Calculated properties

Within PBEsol, Na substituting for V in V (Im-3m) (1 in 32) is found to have an average DOS within approximately ±0.4 eV of the Fermi level of 1.514 states/eV per atom. P substituting for As in ScAsTe (P4/nmm) (1 in 8) was studied in BEEF-vdW, where its average DOS within approximately ±0.4 eV of the Fermi level equals 0.330 states/eV per atom. Within GAM, the Mg_Al defect (next to 5 As and 1 P) in GaAl6P3As4 (No. 12) (1 out of 18) is found to have an average DOS within approximately ±0.4 eV of the Fermi level of 0.380 states/eV per atom. Within PBEsol, the neutral V_Ca defect in CaAgAl6 (No. 123) (supercell of 32 atoms) is found to have an average DOS within approximately ±0.4 eV of the Fermi level of 0.290 states/eV per atom. The Nb_Ti defect in TiMnGa4 (No. 123) (1 out of 4) was studied in r2SCAN+rVV10, where its average DOS within approximately ±0.4 eV of the Fermi level equals 0.253 states/eV per atom. ordered Hf0.25Zr1.75S (No. 12) (dopants close together) was studied in r2SCAN-L, where its average DOS within approximately ±0.4 eV of the Fermi level equals 0.511 states/eV per atom. Within r2SCAN+SOC, the neutral Ga_Zr defect (11-fold site) in Zr5Ga2Sb (No. 69) (supercell of 32 atoms) is found to have an average DOS within approximately ±0.4 eV of the Fermi level of 0.947 states/eV per atom. Hf substituting for Y in YWO4 (C2/c) (1 in 4) was studied in HSE06, where its average DOS within approximately ±0.4 eV of the Fermi level equals 0.227 states/eV per atom. The neutral Mg_Pt defect (site 3 of 5) in Mg3ScPt12 (No. 123) (supercell of 32 atoms) was studied in r2SCAN, where its average DOS within approximately ±0.4 eV of the Fermi level equals 0.671 states/eV per atom. Within HSE06, Be substituting for Pd in PdTe2 (P-3m1) (1 in 9) is found to have an average DOS within approximately ±0.4 eV of the Fermi level of 0.350 states/eV per atom. The neutral V_Pd defect (site 3 of 7) in Pd13Sn2 (No. 2) (supercell of 30 atoms) was studied in HSE03, where its average DOS within approximately ±0.4 eV of the Fermi level equals 0.682 states/eV per atom. Within MS-PBEl, the neutral Pb_Pd defect in lead palladium oxide (No. 74) (supercell of 32 atoms) (remark: doubtful: the average over energy may be far from the value at the Fermi level itself, and can even change the other way) is found to have an average DOS within approximately ±0.4 eV of the Fermi level of 0.068 states/eV per atom. Within PBEsol, the neutral Ni_i defect in Pt3NiAl5 (No. 156) (supercell of 36 atoms) is found to have an average DOS within approximately ±0.4 eV of the Fermi level of 0.537 states/eV per atom. The Au_Cu defect (site 1 of 8) in RuCu8Al3 (No. 156) (12.5% Au-doped) was studied in r2SCAN+SOC, where its average DOS within approximately ±0.4 eV of the Fermi level equals 0.382 states/eV per atom. Within rev-vdW-DF2, Pt4SSe5Te2 (P1) is found to have an average DOS within approximately ±0.4 eV of the Fermi level of 0.303 states/eV per atom. The Ga_Al defect (site 1 of 5) in MgLa2Al7 (No. 115) (1 out of 28) was studied in r2SCAN+SOC, where its average DOS within approximately ±0.4 eV of the Fermi level equals 0.439 states/eV per atom. Within r2SCAN+SOC, the Ta_Zr defect in MgZrAu6 (No. 12) (1 out of 4) is found to have an average DOS within approximately ±0.4 eV of the Fermi level of 0.340 states/eV per atom. Within HSE12s, the neutral V_Sn defect (next to 4 S and 2 Te) in HfSnS2Te2 (No. 8) (supercell of 36 atoms) (remark: doubtful: the average over energy may be far from the value at the Fermi level itself, and can even change the other way) is found to have an average DOS within approximately ±0.4 eV of the Fermi level of 0.070 states/eV per atom. Within LDA, MgIn5Se8 (No. 119) is found to have an average DOS within approximately ±0.4 eV of the Fermi level of 0.213 states/eV per atom. La3Sn4Bi (I4/mcm) was studied in r2SCAN+rVV10, where its average DOS within approximately ±0.4 eV of the Fermi level equals 0.531 states/eV per atom. A neutral vanadium antisite on the gold site in Ag2AuVS4 (No. 121) (supercell of 32 atoms) was studied in r2SCAN, where its average DOS within approximately ±0.4 eV of the Fermi level equals 0.247 states/eV per atom, its spin polarization around the Fermi energy equals 62.35 %, its total spin magnetic moment of the cell equals 3.991 μB and its highest spin moment of any atom equals 1.915 μB. Within optB86b-vdW, the neutral V_Pd defect (next to 12 Pd) in Pd7Te (No. 225) (supercell of 32 atoms) is found to have an average DOS within approximately ±0.4 eV of the Fermi level of 1.259 states/eV per atom. Within HSE06, the Ga_Si defect in FeCoSi (No. 62) (25% Ga-doped) is found to have an average DOS within approximately ±0.4 eV of the Fermi level of 0.208 states/eV per atom, a spin polarization around the Fermi energy of -5.39 %, a total spin magnetic moment of the cell of 17.43 μB and a highest spin moment of any atom of 3.192 μB. Zr2In (No. 194) was studied in r2SCAN, where its average DOS within approximately ±0.4 eV of the Fermi level equals 0.968 states/eV per atom.